{"compound": "bare anatase TiO2(101)", "system": "surface O atom (bonded to 2 Ti, and to Al of the adsorbate; 0.1 Å above the adsorbate-free surface's top heavy atom; one of 2 alike) beside the adsorbed product of the step AlMe2* → AlMe* + Me* (earlier: AlMe3 monomer dissociates at its bond to Me), coverage 0.86 per nm²", "method": "HSE06 ΔSCF on r2SCAN+rVV10 geometries", "remark": "its lab check passed, but had no case like this; the product may have lower forms", "O 1s BE (vs. E_vac of the adsorbate-free surface, one-point calibration to experiment) [eV]": 535.95, "ΔE_B(O 1s) relative to the substrate line [eV]": 0.31}
{"compound": "amorphous Al₂O₃ surface with OH at an areal density of 7.2 nm⁻²", "system": "surface O atom (bonded to H and Al, and to Hf of the adsorbate; level with the adsorbate-free surface's top heavy atom) beside intact adsorbed Hf(OtBu)4, areal coverage of 0.45 per square nanometer", "method": "HSE06 ΔSCF on r2SCAN+rVV10 geometries", "remark": "its lab check passed, but had no case like this; one small patch, and a learned potential made the glass; the surface is metastable, as it has a lower form; partly dissociated, with a bond stretched by over 18%; a bond of the surface opens", "O 1s BE (vs. E_vac of the adsorbate-free surface, one-point calibration to experiment) [eV]": 537.13, "ΔE_B(O 1s) relative to the substrate line [eV]": 1.14}
{"compound": "amorphous InGaZnO4 with 6.9 OH per nm²", "system": "surface O atom (bonded to Zn and Ga, and to Sn of the adsorbate; 0.5 Å below the adsorbate-free surface's top heavy atom) beside the adsorbed product of the step O-SnMe(NMe2)2* + H2O → O-SnMe(NMe2)(OH)* + HNMe2 (earlier: SnMe(NMe2)3 binds at O-H and loses NMe2 as HNMe2), coverage 0.86 per nm²", "method": "HSE06 ΔSCF on r2SCAN+rVV10 geometries", "remark": "its lab check passed, but had no case like this; one small patch, and a learned potential made the glass; the surface is metastable, as it has a lower form; the product may have lower forms", "O 1s BE (vs. E_vac of the adsorbate-free surface, one-point calibration to experiment) [eV]": 534.95, "ΔE_B(O 1s) relative to the substrate line [eV]": 0.42}
{"compound": "α-cristobalite SiO2(101) with 4.9 single silanols per nm²", "system": "surface O atom (bonded to Si, and to Zr of the adsorbate; 0.4 Å below the adsorbate-free surface's top heavy atom) beside the adsorbed product of the step O-Zr(NMe2)3* + H → O-Zr(NMe2)2(NMeCH2)* + H2 (earlier: Zr(NMe2)4 binds at O-H and loses NMe2 as HNMe2), coverage 0.61 per nm²", "method": "HSE06 ΔSCF on r2SCAN+rVV10 geometries", "remark": "its lab check passed, but had no case like this; the product may have lower forms", "O 1s BE (vs. E_vac of the adsorbate-free surface, one-point calibration to experiment) [eV]": 536.13, "ΔE_B(O 1s) relative to the substrate line [eV]": -1.82}
{"compound": "bare, unpassivated (001) surface of the monoclinic polymorph of HfO₂", "system": "surface O atom (bonded to 2 Hf, and to Si of the adsorbate; 0.1 Å above the adsorbate-free surface's top heavy atom) beside reacted SiHMe3 (split into C3H9Si (on Hf and O) and H (on Hf)), areal coverage of 0.95 per square nanometer", "method": "r2SCAN ΔSCF on r2SCAN+rVV10 geometries", "remark": "its lab check passed, but had no case like this; the surface is metastable, as it has a lower form; other products may be lower", "O 1s BE (vs. E_vac of the adsorbate-free surface, one-point calibration to experiment) [eV]": 536.98, "ΔE_B(O 1s) relative to the substrate line [eV]": 0.93, "O 1s initial-state shift vs. the substrate line [eV]": 0.39, "final-state (screening) contribution to the O 1s binding energy shift from the substrate line [eV]": 0.54}
{"compound": "hydroxylated monoclinic ZrO2(001), with 7.5 bridging OH per nm²", "system": "surface O atom (bonded to 2 Zr, and to Al of the adsorbate; 0.2 Å below the adsorbate-free surface's top heavy atom) beside the adsorbed product of the step O-H* + AlCl3 → O-AlCl2* + HCl, coverage 0.93 per nm²", "method": "r2SCAN ΔSCF on r2SCAN+rVV10 geometries", "remark": "its lab check passed, but had no case like this; the product may have lower forms", "O 1s BE (vs. E_vac of the adsorbate-free surface, one-point calibration to experiment) [eV]": 535.52, "ΔE_B(O 1s) relative to the substrate line [eV]": 0.49, "O 1s initial-state shift vs. the substrate line [eV]": 0.03, "final-state (screening) contribution to the O 1s binding energy shift from the substrate line [eV]": 0.46}
{"compound": "hydroxylated β-Ga₂O₃(010) at a terminal OH coverage of 5.8 nm⁻² and a bridging OH coverage of 5.8 nm⁻²", "system": "surface O atom (bonded to H and Ga, and to Ga of the adsorbate; 0.3 Å below the adsorbate-free surface's top heavy atom) beside the adsorbed product of the step O-GaMe2* + O3 → O-GaMe(OOOMe)* (earlier: GaMe3 binds at O-H and loses Me as CH4), areal coverage of 0.73 per square nanometer", "method": "r2SCAN ΔSCF on r2SCAN+rVV10 geometries", "remark": "its lab check passed, but had no case like this; the product may have lower forms", "O 1s BE (vs. E_vac of the adsorbate-free surface, one-point calibration to experiment) [eV]": 537.80, "ΔE_B(O 1s) relative to the substrate line [eV]": 2.06, "O 1s initial-state shift vs. the substrate line [eV]": 1.16, "final-state (screening) contribution to the O 1s binding energy shift from the substrate line [eV]": 0.90}
{"compound": "hydroxylated wurtzite ZnO(0001) (5.6 bridging OH/nm²)", "system": "surface O atom (bonded to H and 2 Zn; accepting an H bond from O; 0.2 Å above the adsorbate-free surface's top heavy atom) beside intact adsorbed ClF3, areal coverage of 0.92 per square nanometer", "method": "PBEsol ΔSCF on r2SCAN+rVV10 geometries", "remark": "its lab check passed, but had no case like this; the slab has an unscreened polarization field; partly dissociated, with a bond stretched by over 18%; the slab's own field lowers the top's lines by roughly 0.2 eV against the substrate's; at best metastable, as a reacted form is lower; a bond of the surface opens", "O 1s BE (vs. E_vac of the adsorbate-free surface, one-point calibration to experiment) [eV]": 534.89, "ΔE_B(O 1s) relative to the substrate line [eV]": 1.36}
{"compound": "clean (111) surface of copper", "system": "O atom (in C10H14CuO4; bonded to C, and to Cu of the surface; one of 2 alike) of the adsorbed product of the step Cu(acac)2 → Cu(acac)* + acac*, areal coverage of 1.14 per square nanometer", "method": "PBEsol ΔSCF on r2SCAN+rVV10 geometries", "remark": "its lab check passed, but had no case like this; the product may have lower forms", "BE(O 1s) relative to the Fermi edge with single-line experimental calibration [eV]": 530.94}
{"compound": "hydroxylated MgO(111) surface with 13.1 bridging OH groups per nm²", "system": "surface O atom (bonded to H and 3 Mg, and to Ga of the adsorbate; donating 2 H bonds to O; 0.3 Å above the adsorbate-free surface's top heavy atom) beside intact adsorbed GaMe3, areal coverage of 1.09 per square nanometer", "method": "PBEsol ΔSCF on r2SCAN+rVV10 geometries", "remark": "its lab check passed, but had no case like this", "O 1s BE (vs. E_vac of the adsorbate-free surface, one-point calibration to experiment) [eV]": 534.43, "ΔE_B(O 1s) relative to the substrate line [eV]": 2.07}
{"compound": "TaN(001)/amorphous HfO₂/TaN(001) with an excess of 4.8 O atoms nm⁻²", "system": "O atom (bonded to 1 Al at 1.78 Å and 2 Hf at 2.03 to 2.15 Å; bonded to the added Al; 1.7 Å into the amorphous HfO2 from the electrode's outer plane) at Al on Ta's site (in the electrode's outer plane) in a stack", "method": "LAK ΔSCF on r2SCAN geometries", "remark": "atoms' shifts narrowly missed their lab check; one small model of the interface; the stack has a lower, rebuilt form; the oxide's binding energies are probably too high", "O 1s CEBE (zero at E_F, scale calibrated to one measured line) [eV]": 531.13}
{"compound": "(0001)-oriented hexagonal La₂O₃ with a hydroxylated surface carrying 10.0 OH sites per nm²", "system": "surface O atom (bonded to H and 2 La; accepting an H bond from N; 0.1 Å above the adsorbate-free surface's top heavy atom) beside intact adsorbed aniline, areal coverage of 0.83 per square nanometer", "method": "HSE06 ΔSCF on r2SCAN+rVV10 geometries", "remark": "its lab check passed, but had no case like this; one of several forms of this termination; the surface is metastable, as it has a lower form; a bond of the surface opens; a little less sure, as it converged slowly", "O 1s BE (vs. E_vac of the adsorbate-free surface, one-point calibration to experiment) [eV]": 534.51}
{"compound": "AlN(101̄0) surface with every topmost Al capped by one OH and every topmost N by one H", "system": "surface O atom (bonded to H and Al, and to Zr of the adsorbate; donating an H bond to O; level with the adsorbate-free surface's top heavy atom; one of 2 alike) beside intact adsorbed ZrCl4, areal coverage of 1.08 per square nanometer", "method": "HSE06 ΔSCF on r2SCAN+rVV10 geometries", "remark": "its lab check passed, but had no case like this; the surface is metastable, as it has a lower form", "O 1s BE (vs. E_vac of the adsorbate-free surface, one-point calibration to experiment) [eV]": 536.95}
{"compound": "bare Si0.5Ge0.5(100), with buckled dimers (p(2×2))", "system": "O atom (bonded to C) of intact adsorbed CO2, coverage 0.82 per nm²", "method": "HSE06 ΔSCF on r2SCAN+rVV10 geometries", "remark": "one random arrangement of the alloy; less sure, as electrons probably drifted into a level that the hole pulls down", "O 1s BE (vs. E_vac of the adsorbate-free surface, one-point calibration to experiment) [eV]": 535.97}